PBEsol on HSE06 geometries predicts that Ge on Al's site next to a vacancy of Al in α-Al2O3 (space group R-3c) (charge 0, spin 1, about C1 symmetry, nucleus: O with 3 Al at 1.87 to 1.94 Å, with the most spin, mean of 2 alike) (remark: the ground state is unsure) has an isotropic ¹⁷O HFCC of -14.0 MHz, an anisotropic ¹⁷O hyperfine coupling constant b (A∥ = a + 2b) of -45.8 MHz, a quadrupolar coupling constant χ of oxygen-17 of -8.80 MHz and a local spin population from Voronoi analysis of 0.595 electrons.
HSE06 on r²SCAN geometries gives an O atom (bonded to 1 In, 1 Ga and 1 Zn; 3.74 Å from the defect) at interstitial H (charge +1; as a hydroxyl; nearest metals Ga at 2.4 Å, In at 2.7 Å, Zn at 2.9 Å, In at 2.9 Å and Zn at 3.2 Å) in reduced-density amorphous InGaZnO<sub>4</sub> (ρ = 4.75 g cm⁻³) (remark: such values missed their lab check; a learned potential made the glass) a ¹⁷O QCC (C_Q) of 5.40 MHz.